DFT results

Crystal, Space group, System, Functional, Remark, Result
Sc2TiRu3Si3, "Cm, No. 8", -, vdW-DF, -, density of states within about 0.4 eV of the Fermi level 0.438 states/eV per atom
Zr4C2SbAs, P-6m2, "neutral Zr-on-As antisite, 32-atom cell", MS0, -, density of states within about 0.4 eV of the Fermi level 0.438 states/eV per atom
Ti3MnFe2, "P4/mmm, No. 123", "Ni_Mn, 1-in-4 replacement", DFT-PBEsol, -, density of states within about 0.4 eV of the Fermi level 0.559 states/eV per atom; net spin moment of the cell 0.000 μB; largest spin moment on one atom 0.000 μB
YRuIn3, "Pm-3m, No. 221", -, DFT-PBEsol, -, density of states within about 0.4 eV of the Fermi level 0.440 states/eV per atom
CrCuAl2, "P4/mmm, No. 123", -, DFT-HSE06, -, density of states within about 0.4 eV of the Fermi level 0.301 states/eV per atom; spin polarisation near the Fermi level 9.91 %; largest spin moment on one atom 3.347 μB
Co5NiB2, "C2, No. 5", -, DFT-r2SCAN, -, density of states within about 0.4 eV of the Fermi level 0.713 states/eV per atom; spin polarisation near the Fermi level -51.39 %; largest spin moment on one atom 1.770 μB
Pt9Zn2In, "P4/mmm, No. 123", -, HISS, -, density of states within about 0.4 eV of the Fermi level 0.543 states/eV per atom
V2ZnN, "P63/mmc, No. 194", -, DFT-HSE06, -, density of states within about 0.4 eV of the Fermi level 0.464 states/eV per atom
Y3ScIn4, "P4/mmm, No. 123", "V_In^{0} (8-fold site), supercell of 32 atoms", DFT-PBEsol, -, density of states within about 0.4 eV of the Fermi level 0.677 states/eV per atom
SnGe5, "P-3m1, No. 164", "V_Ge^{0} (site 5 of 5), supercell of 36 atoms", DFT-HSE06, -, density of states within about 0.4 eV of the Fermi level 0.161 states/eV per atom
Zr8In2C3N3, P-3m1, "neutral Zr-on-In antisite, 48-atom cell", WC, -, density of states within about 0.4 eV of the Fermi level 0.360 states/eV per atom
A15 V3Al, -, -, OFR2, -, density of states within about 0.4 eV of the Fermi level 1.378 states/eV per atom; spin polarisation near the Fermi level -7.13 %; largest spin moment on one atom 0.368 μB
Nb3Mn5Co3Al, P3m1, "neutral Al-on-Nb antisite (next to 3 Al, 6 Co, 6 Mn and 1 Nb), 36-atom cell", rev-vdW-DF2, -, density of states within about 0.4 eV of the Fermi level 1.217 states/eV per atom; spin polarisation near the Fermi level -1.55 %; largest spin moment on one atom 0.610 μB
Hf2Ta2WC5, "R-3m, No. 166", "V_C^{0} (next to 3 Ta and 3 W), supercell of 40 atoms", DFT-r2SCAN, -, density of states within about 0.4 eV of the Fermi level 0.255 states/eV per atom
YPtZnAl2, I4mm, "neutral Al-on-Pt antisite, 25-atom cell", r2SCAN+SOC, -, density of states within about 0.4 eV of the Fermi level 0.397 states/eV per atom
ordered Ga2.5Al0.5NAs2, "Cm, No. 8", "S_N (site 1 of 2), 1-in-6 replacement", r2SCAN+D4, -, density of states within about 0.4 eV of the Fermi level 0.106 states/eV per atom
Ni3Cu2Ga, "C2/m, No. 12", -, HISS, -, density of states within about 0.4 eV of the Fermi level 0.244 states/eV per atom
Ti2TaMoAl8, "Pmm2, No. 25", "Hg_Al (site 3 of 8), 1-in-16 replacement", BEEF-vdW, -, density of states within about 0.4 eV of the Fermi level 0.535 states/eV per atom
CoPdNi2Te6, R3, -, DFT-PBEsol, -, density of states within about 0.4 eV of the Fermi level 0.616 states/eV per atom
Ta6NbMo, "Cmmm, No. 65", -, DFT-HSE06, -, density of states within about 0.4 eV of the Fermi level 1.018 states/eV per atom
In2BiO5, "C2/c, No. 15", -, OFR2, "doubtful: the average over energy may be far from the value at the Fermi level itself, and can even change the other way", density of states within about 0.4 eV of the Fermi level 0.260 states/eV per atom
La2TiRh4Si3, "C222, No. 21", "Zn_Si (4-fold site), 1-in-9 replacement", DFT-PBEsol, -, density of states within about 0.4 eV of the Fermi level 0.705 states/eV per atom
Nb2Pt2Ag5Pd3, "Cm, No. 8", -, DFT-r2SCAN, -, density of states within about 0.4 eV of the Fermi level 0.582 states/eV per atom; shear modulus (Hill average) 46.41 GPa; Young's modulus (Hill average) 126.8 GPa; energy of mixing from NbPtPd4 and NbPtAg4 in the Cmmm structure -31.35 meV/atom; Poisson's ratio (Hill average) 0.366; longitudinal speed of sound in a polycrystal 4.240 km/s
Ti6Cu5Al, P4mm, -, DFT (LDA), -, density of states within about 0.4 eV of the Fermi level 0.600 states/eV per atom
Ca3N, "P63/mcm, No. 193", "H_i^{0}, supercell of 24 atoms", HSEsol, -, density of states within about 0.4 eV of the Fermi level 0.366 states/eV per atom
Ba2Ag3GaAl4, "C222, No. 21", "Sr_Ba, 1-in-6 replacement", r2SCAN+D3(BJ), -, density of states within about 0.4 eV of the Fermi level 0.505 states/eV per atom
Sr2CaAu2, "P4/mbm, No. 127", "Ta_Ca, 1-in-6 replacement", DFT-r2SCAN, -, density of states within about 0.4 eV of the Fermi level 0.643 states/eV per atom
NbW3Mo8, "Cmmm, No. 65", -, DFT-r2SCAN, -, density of states within about 0.4 eV of the Fermi level 0.528 states/eV per atom
RuPt2CuAl8, P422, "Ga substituting for Pt (next to 8 Al and 2 Cu), 1 in 8", r2SCAN+rVV10, "doubtful: the cells may differ in a second way, such as a distortion that only some of them made, so their differences needn't come from the stated change", density of states within about 0.4 eV of the Fermi level 0.400 states/eV per atom
TaCo5Cu2, "I4/mmm, No. 139", -, DFT-r2SCAN, -, density of states within about 0.4 eV of the Fermi level 0.731 states/eV per atom; spin polarisation near the Fermi level -46.68 %; largest spin moment on one atom 1.690 μB
Ge4Si5C3, "P3m1, No. 156", -, HSEsol, -, density of states within about 0.4 eV of the Fermi level 0.110 states/eV per atom
NiAu3, P4/mmm, -, DFT (LDA), "doubtful: the average over energy may be far from the value at the Fermi level itself, and can even change the other way", density of states within about 0.4 eV of the Fermi level 0.984 states/eV per atom